Calculated properties

r²SCAN+rVV10 run on amorphous-phase GeSe2, reaction Ge-Se + HF → Ge-F + H-Se of one molecule with one Ge-Se bond, lowest identified by screening such bonds (remark: this method missed its lab check on reaction energies; a learned potential made the glass) finished: ΔE_rxn (vs. free molecule + empty glass, negative = favourable) = -0.30 eV
HSE06 ΔSCF run on nitrided SiO2 layer on the basal faces of 4H-SiC, Si atom (bonded to 3 O at 1.62 to 1.64 Å and 1 C at 1.96 Å; 1.0 Å from the defect's centre; 1.4 Å into the amorphous SiO2 from the interface at the C face (000-1) of 4H-SiC) at an O vacancy (charge 0; 0.6 Å into the amorphous SiO2 from the interface at the C face (000-1) of 4H-SiC) in a stack (remark: atoms' shifts narrowly missed their lab check; one small model of the interface; a lower structure may be missing; the frozen core made Si's shifts 12% too large in test molecules; includes this model's interface dipole) finished: Si 2p binding energy minus its average over interior sites of the 4H-SiC without the defect = 2.20 eV
rev-vdW-DF2 run on double-layer WSi2N4 with no interlayer rotation and AbBcBbA BcCaCcB stacking order, -4% in-plane biaxial strain, sites labeled bottom to top, uppercase for anions and lowercase for cations (remark: not checked against measurements) finished: VBM relative to the vacuum level above = -5.748 eV, conduction band minimum relative to the top vacuum level = -3.230 eV
PBE0-D3(BJ) run on gas-phase reaction B(OtBu)3 → B(OH)(OtBu)2 + Me2C=CH2 (remark: not checked against measurements) finished: ΔS‡ (298 K, 1 bar), one step = 25 J/(mol K)
DD-PBE0 on HSE06 geometries run on Ge, antimony-vacancy complex, at the measured lattice, charge 0, spin 1/2, about Cs symmetry, nucleus: Ge with 4 Ge at 2.45 to 2.46 Å, 4.09 Å from the atom with the most spin, mean of 2 alike finished: Voronoi atomic spin population ρ = 0.035 electrons
LAK on r²SCAN geometries run on Fd-3m diamond containing 1.4×10²¹ cm⁻³ of substitutional Sn (0.781% of all C sites), neutral dopants in a periodic supercell, undoped r2SCAN lattice parameters, without SOC (remark: the same calculation in HSE06 missed its lab check) finished: calculated shift in bandgap energy from the undoped to the doped crystal (host-like band edges) = -0.484 eV
r²SCAN with semicore states run on amorphous In-Ga-Zn oxide (In:Ga:Zn = 2:1:3), O atom (bonded to 3 In and 1 Zn at 2.07 to 2.36 Å), defect-free, quenched sample 3 (remark: such values missed their lab check; a learned potential made the glass) finished: electric quadrupole coupling constant C_Q of the O-17 nucleus = 2.65 MHz
r2SCAN run on amorphous oxide of Ga and Zn in the atomic ratio 2:1, Ga atom (bonded to 4 O and 1 H; to 5 O without the defect; 1.75 Å from the defect) at an O vacancy holding two H (charge +2; as one H on metal and a hydroxyl; the missing O was bonded to 2 Ga and 1 Zn; nearest metals Ga at 1.8 Å, Ga at 1.9 Å, Zn at 3.2 Å, Ga at 3.4 Å and Ga at 3.5 Å) (remark: such values missed their lab check; a learned potential made the glass) finished: C_Q (e²qQ/h) of ⁷¹Ga = 16.8 MHz, quadrupolar asymmetry parameter ηQ = 0.41
r2SCAN run on Ru on the Sc site at the coincidence interface between Al3Sc(111) and Ta-terminated TaN(0001) in the WC structure, 0.87 nm² of interface per solute atom, surface cell ratio 1:4, relative rotation 0°, residual TaN strain -1.6% / -1.6% (remark: not checked against measurements; an idealized interface, with no sites tried inside the TaN) finished: minimum segregation energy over all sites, relative to a substitutional site in bulk Al3Sc (negative if bound) = -1.07 eV
r2SCAN run on amorphous Ga-Zn oxide (Ga:Zn = 1:2), O atom (bonded to 3 Ga; 3.01 Å from the defect) at an O vacancy (charge 0; the missing O was bonded to 1 Ga and 2 Zn; nearest metals Zn at 1.3 Å, Ga at 1.6 Å, Zn at 1.7 Å, Zn at 3.4 Å and Ga at 3.5 Å) (remark: such values missed their lab check; a learned potential made the glass) finished: electric quadrupole coupling constant C_Q of the O-17 nucleus = 5.82 MHz, quadrupolar asymmetry parameter ηQ = 0.32
rev-vdW-DF2 run on the reaction MoCl5* + H* → MoCl4* + HCl* on Mo/Si-terminated tetragonal MoSi2(110) (remark: this method missed its lab check; the saddle is only one stage's, and another may be higher; DFT didn't follow the whole path) finished: Ea relative to separately adsorbed reactants = 1.97 eV
HSE06 on r²SCAN geometries run on amorphous In-Ga-Zn oxide (In:Ga:Zn = 3:1:2), In atom (bonded to 5 O; 3.62 Å from the defect) at an O vacancy (charge +2; the missing O was bonded to 2 In and 1 Zn; nearest metals Zn at 2.2 Å, In at 2.3 Å, In at 2.4 Å, Zn at 2.7 Å and In at 3.0 Å) (remark: such values missed their lab check, which had only other elements; a learned potential made the glass; includes a lasting rearrangement of the glass) finished: ¹¹⁵In quadrupolar coupling constant C_Q = -119 MHz
r2SCAN run on rutile TiO2, vacancy on the titanium sublattice, overall spin moment 0 μB when the defect charge is -2, 1 μB when it is -3, metastable arrangement when it is -3 (remark: one charge is never the lowest (negative U); one charge would lose its carrier to a band; depends on the cell's size; such values missed their lab check) finished: E(q = -2, Req of q = -3) − E(q = -2, Req of q = -2) = 0.29 eV, Huang–Rhys factor in charge state -2, starting from the geometry of charge state -3 = 3.9, effective harmonic phonon energy of the q = -2 potential energy curve in the -2/-3 configuration coordinate diagram = 26 meV, E(q = -3, Req of q = -2) − E(q = -3, Req of q = -3) = 0.29 eV, Huang–Rhys factor in charge state -3, starting from the geometry of charge state -2 = 3.9, effective harmonic phonon energy of the q = -3 potential energy curve in the -2/-3 configuration coordinate diagram = 26 meV
RPBE//rev-vdW-DF2 run on reaction Al(acac)I* → Al(acac)* + I* on Al/Cu-terminated θ-CuAl2(101), acac: acetylacetonate (remark: this method puts whole depositions too far uphill) finished: energy change of the surface reaction, each species adsorbed on its own = 0.22 eV
PBEsol run on clean (010) surface of the β polymorph of Ga2O3, band of the skeletal bend at Si bonded to three C and O (mixed with the antisymmetric Ga-O stretch of O bonded to two Ga and Si; skeletal bend at N bonded to two C and two Ga; one mode per cell) at the reacting site after the step SiMe3(NMe2) → SiMe3* + NMe2*, slab model with a cell area of 1.4 nm² (remark: such values missed their lab check in r2SCAN+rVV10; the product may have lower forms) finished: harm. freq. = 473 1/cm
PBEsol ΔSCF on r²SCAN+rVV10 geometries run on adsorbate-free Ir(111), surface Ir atom (bonded to 9 Ir, and to Cl of the adsorbate; level with the adsorbate-free surface's top heavy atom; one of 3 alike) beside the adsorbed product of the step TiCl4 → TiCl3* + Cl*, coverage 0.98 × 10¹⁴ cm⁻² (remark: its lab check passed, but had no case like this; the product may have lower forms) finished: Ir 4f7/2 core-level binding energy relative to EF (calibrated against one experimental peak) = 60.45 eV, Ir 4f7/2 chemical shift referenced to the substrate's own Ir 4f7/2 line = -0.35 eV
r²SCAN+rVV10 run on SnF4(001), reaction Sn* + 4 F* + 2 HCOOH(g) → Sn vacancy + SnF2(HCOO)2(g) + 2 HF(g) at a top Sn atom (originally bonded to 6 F), 1.65 nm² cell (remark: this method missed its lab check on which materials etch) finished: overall reaction energy, normalised to the number of atoms removed = 3.98 eV
ωB97X-D3(BJ) run on pre-reaction complex of the gas-phase protonolysis Ta(N(CH3)2)5 + N2H4 → Ta(N(CH3)2)4(NH2NH) + HN(CH3)2, singlet state finished: tantalum–nitrogen distance for the bond that the reaction cleaves = 2.07 angstrom, Mayer bond order for the tantalum–nitrogen bond that undergoes cleavage in the reaction = 1.01, hydrogen–nitrogen distance for the bond that the reaction cleaves = 1.01 angstrom, Mayer bond order for the hydrogen–nitrogen bond that undergoes cleavage in the reaction = 0.97, Ta-N internuclear distance for the bond formed in going from reactants to products = 2.45 angstrom, Ta-N MBO (bond formed on reaction) = 0.40
optB88-vdW//rev-vdW-DF2 run on tmm adsorbed on Al/Ru-terminated RuAl(110), tmm: trimethylenemethane (remark: the same calculation in rev-vdW-DF2 missed its lab check) finished: formation energy (reference species: CH4(g), H2(g)) = 2.81 eV
LAK on r²SCAN geometries run on amorphous oxide of In and Ga in the atomic ratio 1:1, O atom (bonded to 3 In at 2.03 to 2.12 Å), pristine structure from quench run 5 (remark: such values missed their lab check; a learned potential made the glass) finished: electric quadrupole coupling constant C_Q of the O-17 nucleus = 5.18 MHz
RPBE on r²SCAN geometries run on ZrN (space group Fm-3m), Sc impurity, element-rich limits at μi = μi(pure element) or where a vacancy formation energy reaches zero, other compounds neglected (remark: the same calculation in r2SCAN missed its lab check) finished: activation energy for Zr-vacancy-mediated diffusion at equilibrium under Zr-rich conditions, referenced to the most stable site = 6.10 eV, equilibrium activation energy Q for diffusion via Zr vacancies in the N-rich limit, measured from its lowest-energy site = 4.13 eV
HSE06 run on diamond cubic Si (space group Fd-3m), In on Si's site next to Pt on Si's site, in its lowest form at each charge (remark: the spin is unsure) finished: (0/-1) charge transition level above the VBM at -1.5% hydrostatic volume change = 0.685 eV, (0/-1) charge transition level above the VBM at +1.5% hydrostatic volume change = 0.706 eV, (0/-1) transition level above the valence band maximum under -2% biaxial (001) in-plane strain, for the lowest-energy orientation = 0.497 eV, (0/-1) transition level above the valence band maximum under +2% biaxial (001) in-plane strain, for the lowest-energy orientation = 0.479 eV, ε(0/-1) − E_VBM for the lowest-energy orientation under [110] uniaxial stress at -1% strain = 0.591 eV, ε(0/-1) − E_VBM for the lowest-energy orientation under [110] uniaxial stress at +1% strain = 0.603 eV
LAK on r²SCAN geometries run on amorphous In-Ga-Zn oxide (In:Ga:Zn = 1:2:1), O atom (bonded to 1 In, 2 Ga and 1 Zn at 1.86 to 2.23 Å), defect-free, quenched sample 5 (remark: such values missed their lab check; a learned potential made the glass) finished: electric quadrupole coupling constant C_Q of the O-17 nucleus = 4.26 MHz
PBEsol on HSE06 geometries run on C (space group Fd-3m), Rh on C's site, charge 0, spin 1/2, about C3v symmetry, nucleus: C with 4 C at 1.52 to 1.54 Å, 3.65 Å from the atom with the most spin, mean of 3 alike finished: isotropic ¹³C hyperfine coupling constant = 8.00 MHz, ¹³C anisotropic hyperfine parameter b (A∥ = a + 2b) = 1.11 MHz, Voronoi atomic spin population ρ = 0.008 electrons
PBEsol ΔSCF on r²SCAN+rVV10 geometries run on clean NiSi(010) surface (indexed in Pnma with b as the shortest axis), surface Ni atom (bonded to 4 Si, and to Cl of the adsorbate; 0.2 Å above the adsorbate-free surface's top heavy atom; one of 2 alike) beside intact adsorbed GeCl4, coverage 0.89 × 10¹⁴ cm⁻² (remark: its lab check passed, but had no case like this; the thin slab distorts; the surface is metastable, as it has a lower form; partly dissociated, with a bond stretched by over 18%; its calibration, in a metal, may not carry over; at best metastable, as a reacted form is lower) finished: Ni 2p3/2 core-level binding energy relative to EF (calibrated against one experimental peak) = 852.85 eV
DD-PBE0 + transition-state theory with r²SCAN prefactors run on H_i in a-SnO2, site average (remark: a learned potential made the glass; not checked against measurements; only 6 of 18 sites gave a value; in r2SCAN it would probably ionise first at some sites) finished: log10 k_hop(100 °C) in s⁻¹, minimum-Ea H migration between metal cations, defect charge -1 = 1.9, log10 k_hop(250 °C) in s⁻¹, minimum-Ea H migration between metal cations, defect charge -1 = 5.0, log10 k_hop(400 °C) in s⁻¹, minimum-Ea H migration between metal cations, defect charge -1 = 6.7
r²SCAN+rVV10 run on bare Ru(0001), band of the twist of CH2 bonded to C and two Ru (one mode per cell) at the reacting site after the step Et* → CH2=CH2* + H* (earlier: Et is adsorbed alone), 1.0 nm² cell (remark: not checked against measurements; the product may have lower forms) finished: per-cell infrared absorption intensity for light polarized normal to the surface = 2.2 km/mol
PBEsol run on wurtzite BeO (space group P63mc), interstitial gallium, at the global minimum of its migration energy profile (remark: a rival form or path lies close; not checked against measurements) finished: minimum eigenvalue of the elastic dipole tensor P(q = +1), electron chemical potential at the VBM (positive for a defect that expands the host) = 16.9 eV, second-largest principal value of the elastic dipole tensor Pij at q = +1 with the Fermi level at the valence band edge (positive sign for expansion) = 24.3 eV, elastic dipole tensor, max. principal value (q = +1, EF at VBM, > 0 for expansion) = 42.0 eV
r2SCAN run on GaN, complex formed by interstitial fluorine and cadmium replacing gallium, ground-state structure at each charge state q (remark: the pair may not be bound; not checked against measurements) finished: double acceptor level (2-/-) above Ev = 0.82 eV, pressure coefficient of the (-1/-2) transition level relative to the valence band maximum = 5 meV/GPa, pressure coefficient of the depth of the (-1/-2) charge transition level below the conduction band edge = 30 meV/GPa
r2SCAN run on PtAl2 (space group Fm-3m), Na migration by the vacancy mechanism, on Al's site, paired with a vacancy of Al, rich limits set by the pure elements or spontaneous vacancies, ignoring other compounds (remark: this method missed its lab check; diffusion in real samples may be far faster) finished: Ea for diffusion, equilibrium cv, Pt-rich = 1.69 eV, Ea for diffusion, equilibrium cv, Al-rich = 3.14 eV
LAK on r²SCAN geometries run on amorphous In-Ga-Zn oxide (In:Ga:Zn = 10:1:1), O atom (bonded to 3 In; 3.49 Å from the defect) at an O vacancy (charge +2; the missing O was bonded to 4 In; nearest metals In at 2.2 Å, In at 2.4 Å, In at 2.7 Å, In at 2.8 Å and In at 3.5 Å) (remark: such values missed their lab check; a learned potential made the glass) finished: electric quadrupole coupling constant C_Q of the O-17 nucleus = 4.97 MHz
HSE06 run on 4H-SiC (space group P63mc), complex formed by phosphorus replacing silicon and phosphorus replacing carbon, 4H polytype, charge +1, spin 1/2, on the hexagonal site of C and the quasi-cubic site of Si, about Cs symmetry, nucleus: Si with 4 C at 1.88 to 1.89 Å, 2.77 Å from the atom with the most spin, mean of 2 alike (remark: this charge is never the stable one; the isotropic part lacks core polarization) finished: ²⁹Si isotropic hyperfine coupling constant = -15.7 MHz, anisotropic HF interaction constant b for ²⁹Si (defined by A∥ = a + 2b) = -1.14 MHz